HSE06 predicts that the complex formed by magnesium replacing silicon and magnesium replacing silicon in 4H-silicon carbide (P63mc, No. 186) (on the hexagonal site of Si and the quasi-cubic site of Si, net spin 2 μB at charge 0 and 3 μB at charge -1, in a metastable form at charge 0) (remark: may be a broken-symmetry spin state; the spin is unsure; such values missed their lab check) has a PL FWHM (0 K, electron capture, initial charge 0) of 0.34 eV.
HISS predicts that Rh on Ti's site in tetragonal SrTiO3 (I4/mcm) (net spin 2 μB at charge +1 and 1 μB at charge 0) (remark: depends on the cell's size; may include a distortion of the host itself; such values missed their lab check) has a PL FWHM (0 K, electron capture, initial charge +1) of 0.58 eV.
r2SCAN predicts that W on Hf's site next to interstitial H in monoclinic HfO2 (P21/c) (net spin 2 μB at charge -1 and 1 μB at charge -2, in a metastable form at charge -1) (remark: the host also self-traps holes; such values missed their lab check) has a 0 K emission peak width (FWHM) for capture of a VBM hole by the -2 charge state of 0.49 eV.
HSE06 gives the complex formed by the hydrogen interstitial and a nitrogen-site vacancy in β-silicon nitride (on the N site with 3 Si neighbours at a mean 1.74 Å, net spin 0 μB at charge -2 and 1 μB at charge -3) (remark: such values missed their lab check) a 0 K emission peak width (FWHM) for capture of a VBM hole by the -3 charge state of 0.63 eV.
HSE06 gives platinum replacing gallium in zincblende gallium phosphide (net spin 1 μB at charge 0 and 0 μB at charge -1) (remark: the spin is unsure; a lower electronic state was found; such values missed their lab check) a PL FWHM (0 K, electron capture, initial charge 0) of 0.12 eV and a 0 K emission peak width (FWHM) for capture of a VBM hole by the -1 charge state of 0.14 eV.
HSE06 predicts that an oxygen-site vacancy in bixbyite scandium oxide (net spin 1 μB at charge +1 and 0 μB at charge 0) (remark: such values missed their lab check) has a 0 K emission peak width (FWHM) for capture of a VBM hole by the 0 charge state of 0.55 eV.
HSE06 predicts that the complex formed by the fluorine interstitial and substitutional platinum in diamond cubic silicon (net spin 1 μB at charge 0 and 0 μB at charge -1, in a metastable form at charge -1) (remark: such values missed their lab check) has a 0 K emission peak width (FWHM) for capture of a VBM hole by the -1 charge state of 0.12 eV.
r2SCAN predicts that Al on N's site in wurtzite AlN (P63mc) (net spin 1 μB at charge +3 and 0 μB at charge +2, in a metastable form at charge +2) (remark: one charge is never the lowest (negative U); such values missed their lab check) has a PL FWHM (0 K, electron capture, initial charge +3) of 0.52 eV and a 0 K emission peak width (FWHM) for capture of a VBM hole by the +2 charge state of 0.51 eV.
r2SCAN predicts that N on O's site in hexagonal La2O3 (P-3m1) (net spin 0 μB at charge +5 and 1 μB at charge +4) (remark: an unsure charge correction; such values missed their lab check) has a PL FWHM (0 K, electron capture, initial charge +5) of 0.52 eV.
DD-r2SCAN predicts that the complex formed by a native oxygen interstitial and tungsten replacing indium in IGZO (P2/m, No. 10) (with its cations ordered, on the In site with 6 O neighbours at a mean 2.19 Å, net spin 0 μB at charge +1 and 1 μB at charge 0, in a metastable form at charge +1) (remark: such values missed their lab check) has a 0 K emission peak width (FWHM) for capture of a VBM hole by the 0 charge state of 0.48 eV.
HISS predicts that iridium replacing zirconium in monoclinic zirconia (P21/c, No. 14) (net spin 3 μB at charge +2 and 2 μB at charge +1) (remark: the spin is unsure; such values missed their lab check) has a PL FWHM (0 K, electron capture, initial charge +2) of 0.56 eV.
r2SCAN predicts that the complex formed by an oxygen-site vacancy and lanthanum replacing aluminum in α-alumina (R-3c, No. 167) (net spin 1 μB at charge +1 and 0 μB at charge 0) (remark: such values missed their lab check) has a PL FWHM (0 K, electron capture, initial charge +1) of 0.68 eV and a 0 K emission peak width (FWHM) for capture of a VBM hole by the 0 charge state of 0.70 eV.
r2SCAN gives vanadium (V, which isn't a vacancy) on B's site in BN (F-43m) (net spin 1 μB at charge +1 and 2 μB at charge 0) (remark: such values missed their lab check) a PL FWHM (0 K, electron capture, initial charge +1) of 0.59 eV and a 0 K emission peak width (FWHM) for capture of a VBM hole by the 0 charge state of 0.56 eV.
HISS gives the complex formed by a gallium-site vacancy and cadmium replacing gallium in wurtzite gallium nitride (net spin 2 μB at charge +2 and 1 μB at charge +1) (remark: the same atoms are lower as another defect; such values missed their lab check) a PL FWHM (0 K, electron capture, initial charge +2) of 0.44 eV.
r2SCAN predicts that technetium replacing tin in cassiterite (tin dioxide) (net spin 1 μB at charge +2 and 2 μB at charge +1) (remark: such values missed their lab check) has a PL FWHM (0 K, electron capture, initial charge +2) of 0.48 eV.
HISS predicts that lead replacing zinc in zincblende zinc selenide (net spin 1 μB at charge +1 and 0 μB at charge 0) (remark: such values missed their lab check) has a PL FWHM (0 K, electron capture, initial charge +1) of 0.22 eV and a 0 K emission peak width (FWHM) for capture of a VBM hole by the 0 charge state of 0.19 eV.
DD-r2SCAN predicts that sulfur replacing oxygen in HZO (Pc, No. 7) (on the O site with 2 Hf + 1 Zr neighbours at a mean 2.11 Å, net spin 1 μB at charge +3 and 0 μB at charge +2, in a metastable form at charge +3) (remark: one charge is never the lowest (negative U); such values missed their lab check) has a PL FWHM (0 K, electron capture, initial charge +3) of 0.60 eV.